amorphous InGaZnO4 with a low mass density of 5.53 g cm⁻³, O atom (bonded to 3 In and 1 Zn; 3.19 Å from the defect) at an O vacancy holding one H (charge +1; as H on metal; the missing O was bonded to 1 In, 1 Ga and 1 Zn; nearest metals Zn at 1.9 Å, In at 2.1 Å, Ga at 2.7 Å, Zn at 3.4 Å and Zn at 3.4 Å) / r²SCAN (remark: such values missed their lab check; a learned potential made the glass; includes a lasting rearrangement of the glass) / quadrupole coupling C_Q of ¹⁷O 1.38 MHz / field-gradient asymmetry η 0.86